crystal; symmetry; case; method; remark; γ_surf [J/m2]
Cu9Ag; Pmmm; (001) surface; DFT (r2SCAN); -; 1.35
Ba5In4Bi5; P4nc; (101) surface; r²SCAN+rVV10; -; 0.59
orthorhombic Mg2AgAl; Cmcm; (111) surface plane; DFT (r2SCAN); -; 0.91
tetragonal Nb4Ni5Sn5; I-4; (121) surface plane, spin-unpolarized; DFT (r2SCAN); may be polar; 1.85
tetragonal FeIr4; I4/m; (231) surface plane; r²SCAN+rVV10; -; 3.16
FeCo4Ga; C2/m; (20-1) surface; DFT (r2SCAN); -; 2.20
Ba3NiO4; R-3c; (10-14) surface; r²SCAN+rVV10; -; 0.84
Hf2ZrN4; Pnma; (201) surface; DFT (r2SCAN); perhaps lowered by a distortion; 1.80
FeB-type ZrGe; -; (210) surface plane; r²SCAN+rVV10; -; 1.44
cubic RhAs3; Im-3; (100) surface plane; r²SCAN+rVV10; -; 1.32
orthorhombic HfTi4N6; Cmcm; (025) surface plane; DFT (r2SCAN); -; 2.08
monoclinic FeSbS; P2_1/c; (001) surface plane, spin-unpolarized; DFT (r2SCAN); -; 1.11